Calculations on a Cl atom (bonded to Ti) of intact adsorbed TiCl4 on bare monoclinic-phase ZrO2 (-111) substrate (coverage = 0.75/nm2) with r²SCAN on r²SCAN+rVV10 geometries yield a Bader charge of Cl (ground state) of -0.51 e, a Bader charge of Cl (with the core hole, counting its charge) of 0.12 e and an adsorbate's gain of Bader electrons with the core hole (which overstates the charge transfer) of 0.25. Calculations on a Cl atom (in Cl4Si2; bonded to Si, and to Si of the surface; Cl-Si 2.41 Å, Cl-surface Si 2.15 Å; one of 2 alike) of reacted Si2Cl6 (split into Cl4Si2 (on N and Si) and 2 × Cl (on Si)) on bare β-Si3N4(0001) (coverage 0.67 per nm²) with r²SCAN on r²SCAN+rVV10 geometries (remark: the surface is metastable, as it has a lower form; other products may be lower) yield a Bader charge of Cl (ground state) of -0.74 e, a Bader charge of Cl (with the core hole, counting its charge) of -0.05 e, an adsorbate's gain of Bader electrons with the core hole (which overstates the charge transfer) of 0.24 and a range of the initial-state Cl 2p3/2 shifts over the like atoms (highest less lowest) of 0.20 eV. With r²SCAN on r²SCAN+rVV10 geometries, we obtain for a Cl atom (bonded to In of the surface) of reacted HfCl4 (split into Cl3Hf (on In and O) and Cl (on In)) on (111) facet of In2O3 in the bixbyite structure, hydroxylated to 3.4 bridging OH per nm² (coverage = 0.56/nm2) (remark: other products may be lower) a Bader charge of Cl (ground state) of -0.66 e, a Bader charge of Cl (with the core hole, counting its charge) of 0.05 e and an adsorbate's gain of Bader electrons with the core hole (which overstates the charge transfer) of 0.25. With r²SCAN on r²SCAN+rVV10 geometries, we obtain for a Cl atom (in Cl4W; bonded to W) of the adsorbed product of the step WCl5 → WCl4* + Cl* on bare Rh(111) slab (coverage = 1.01/nm2) (remark: the product may have lower forms) a Bader charge of Cl (ground state) of -0.50 e, a Bader charge of Cl (with the core hole, counting its charge) of 0.03 e and an adsorbate's gain of Bader electrons with the core hole (which overstates the charge transfer) of 0.85. With r²SCAN on r²SCAN+rVV10 geometries, we obtain for a Cl atom (in ClMoO2; bonded to Mo) of reacted MoO2Cl2 (split into ClMoO2 (on O and Ti) and Cl (on Ti)) on bare rutile TiO2(110) (coverage 0.87 per nm²) (remark: other products may be lower) a Bader charge of Cl (ground state) of -0.44 e, a Bader charge of Cl (with the core hole, counting its charge) of 0.16 e and an adsorbate's gain of Bader electrons with the core hole (which overstates the charge transfer) of 0.26. With r²SCAN on r²SCAN+rVV10 geometries, we obtain for a Cl atom (bonded to Mo) of intact adsorbed MoCl5 on clean Si-Co-Si trilayer-terminated CoSi2(111) (coverage = 0.91/nm2) (remark: at best metastable, as a reacted form is lower) a Bader charge of Cl (ground state) of -0.54 e and a local spin moment of Cl (ground state) of 0.11 μB. With r²SCAN on r²SCAN+rVV10 geometries, we obtain for a Cl atom (bonded to Mo; Cl-Mo 2.26 Å; one of 2 alike) of intact adsorbed MoCl5 on (111) surface of iridium with 25% of its fcc hollows occupied by oxygen in a 2×2 superstructure (coverage = 0.98/nm2) (remark: may be in another magnetic state; at best metastable, as a reacted form is lower; a bond of the surface opens) a Bader charge of Cl (ground state) of -0.41 e, a Bader charge of Cl (with the core hole, counting its charge) of 0.07 e and an adsorbate's gain of Bader electrons with the core hole (which overstates the charge transfer) of 0.82. Calculations on a Cl atom (in Cl3Si; bonded to Si, and to Pt of the surface) of reacted SiHCl3 (split into Cl3Si (on Pt) and H (on Pt)) on bare Pt(111) slab (coverage = 0.94/nm2) with r²SCAN on r²SCAN+rVV10 geometries (remark: other products may be lower) yield a Bader charge of Cl (ground state) of -0.66 e, a Bader charge of Cl (with the core hole, counting its charge) of -0.05 e and an adsorbate's gain of Bader electrons with the core hole (which overstates the charge transfer) of 0.57.